## uncovered (0001) face of cobalt, surface Co atom (bonded to 9 Co, and to 2 C of the adsorbate; 0.1 Å above the adsorbate-free surface's top heavy atom; one of 3 alike) beside intact adsorbed thiophene, adsorption density 1.19 nm⁻²
r2SCAN+rVV10 results
remark: at best metastable, as a reacted form is lower
length of the shortest cobalt–cobalt bond: 2.41 Å
length of the longest cobalt–cobalt bond: 2.64 Å
length of the shortest cobalt–carbon bond to the adsorbate: 1.99 Å
longest Co–C bond length to the adsorbate: 2.18 Å